{"formula": "FeCo2PtNi4", "sg": "P-4m2", "case": "neutral Co-on-Fe antisite, 32 atoms per supercell, pure elements as reference", "xc": "DFT (PBEsol)", "formation energy E_f [eV]": 0.16}
{"formula": "Ge3Si3N8", "sg": "R3", "case": "neutral vacancy on the N sublattice (next to 3 Ge), 28 atoms per supercell, pure elements as reference", "xc": "DFT (PBEsol)", "remark": "doubtful", "formation energy E_f [eV]": 2.63}
{"formula": "HfGeO4", "sg": "Cmmm", "case": "neutral vacancy on the Hf sublattice, 48 atoms per supercell, pure elements as reference", "xc": "DFT (PBE)", "remark": "doubtful", "formation energy E_f [eV]": 15.27}
{"formula": "rutile CrO2", "case": "neutral vacancy on the Cr sublattice, Cr-rich limit, 24-atom supercell", "xc": "r2SCAN meta-GGA", "formation energy E_f [eV]": 9.19}
{"formula": "SnSiGe2", "sg": "Pm", "case": "neutral Li in an interstitial position, 24 atoms per supercell, pure elements as reference", "xc": "DFT (PBEsol)", "formation energy E_f [eV]": -0.14}
{"formula": "spinel MgRh2O4", "sg": "Fd-3m", "case": "neutral vacancy on the Rh sublattice, 28 atoms per supercell, pure elements as reference", "xc": "DFT (PBE)", "formation energy E_f [eV]": 1.00}
{"formula": "Ca2ZnN2", "sg": "I4/mmm", "case": "neutral Zn-on-Ca antisite, 25 atoms per supercell, pure elements as reference", "xc": "DFT (PBEsol)", "formation energy E_f [eV]": 3.01}
{"formula": "InTe", "sg": "R3m", "case": "neutral vacancy on the In sublattice (site 1 of 2), in-plane strain: +1.2% biaxial, plane: (0001), cell size: 28 atoms, μ_In at the In-rich limit", "xc": "SCAN", "remark": "doubtful: it includes the strain energy of another functional's geometry", "formation energy E_f [eV]": 1.81}
{"formula": "RuCuAl4", "sg": "P4/mmm", "case": "neutral C interstitial, 24-atom cell, from the pure elements", "xc": "LAK", "remark": "doubtful: it includes the strain energy of another functional's geometry", "formation energy E_f [eV]": 1.02}
{"formula": "AuAg9In2", "sg": "P4/mmm", "case": "neutral vacancy on the In sublattice, 24 atoms per supercell, pure elements as reference", "xc": "DFT (PBEsol)", "remark": "doubtful", "formation energy E_f [eV]": 1.08}
{"formula": "GeSi5", "sg": "I-4m2", "case": "neutral vacancy on the Ge sublattice, Si-rich limit, 30-atom supercell", "xc": "DFT (PBEsol)", "formation energy E_f [eV]": 3.31}
{"formula": "MoAl5", "sg": "R-3c", "case": "neutral Al vacancy (next to 9 Al and 3 Mo), 48-atom cell, Al-rich", "xc": "PET-OMAD-S (machine-learned potential)", "formation energy E_f [eV]": 1.41}
{"formula": "Ti5Te4", "sg": "I4/m", "case": "neutral Ti-on-Te antisite, Te-rich limit, 27-atom supercell", "xc": "PET-OMAD-S (machine-learned potential)", "formation energy E_f [eV]": 4.38}
{"formula": "FeSi-type CoGe", "case": "neutral vacancy on the Ge sublattice, Ge-rich limit, 32-atom supercell", "xc": "DFT-LDA", "remark": "doubtful: it includes the strain energy of another functional's geometry", "formation energy E_f [eV]": 2.35}
{"formula": "Hf2GeSiO8", "sg": "I-4", "case": "neutral vacancy on the Hf sublattice (site 1 of 2), 24 atoms per supercell, pure elements as reference", "xc": "DFT (PBE)", "formation energy E_f [eV]": 16.39}
{"formula": "Si2CGe", "sg": "P3m1", "case": "neutral vacancy on the Ge sublattice (site 1 of 3), 36 atoms per supercell, pure elements as reference", "xc": "DFT (PBE)", "remark": "doubtful", "formation energy E_f [eV]": -0.26}
{"formula": "KZn4As3", "sg": "P4/mmm", "case": "neutral K vacancy, 32-atom cell, from the pure elements", "xc": "DFT-LDA", "remark": "doubtful: it includes the strain energy of another functional's geometry", "formation energy E_f [eV]": 2.09}
{"formula": "NaLiNb2O6", "sg": "R3", "case": "neutral Li vacancy, 40-atom cell, from the pure elements", "xc": "DFT (PBE)", "formation energy E_f [eV]": 4.77}
{"formula": "ZB InAs", "case": "neutral interstitial In, As-rich limit, 32-atom supercell", "xc": "PET-OMat-S (machine-learned potential)", "formation energy E_f [eV]": 2.41}
{"formula": "SnGe9Si6", "sg": "P3m1", "case": "neutral vacancy on the Si sublattice (site 5 of 6), 48 atoms per supercell, pure elements as reference", "xc": "SevenNet-l3i5 (machine-learned potential)", "formation energy E_f [eV]": 2.32}
{"formula": "K2As2SnS6", "sg": "P-3", "case": "neutral As vacancy, 33-atom cell, from the pure elements", "xc": "PET-OMat-S (machine-learned potential)", "formation energy E_f [eV]": 1.18}
{"formula": "AgGa2", "sg": "P4/mmm", "case": "neutral vacancy on the Ag sublattice, Ga-rich limit, 24-atom supercell", "xc": "MACE-MPA-0 (machine-learned potential)", "formation energy E_f [eV]": 0.11}
{"formula": "Mg8S7Se", "sg": "P3m1", "case": "neutral vacancy on the Mg sublattice (site 4 of 8), 48 atoms per supercell, pure elements as reference", "xc": "PET-OMat-S (machine-learned potential)", "formation energy E_f [eV]": 5.63}
{"formula": "TaSiAs", "sg": "P4/nmm", "case": "neutral O in an interstitial position, 24 atoms per supercell, pure elements as reference", "xc": "DFT (PBEsol)", "formation energy E_f [eV]": -0.18}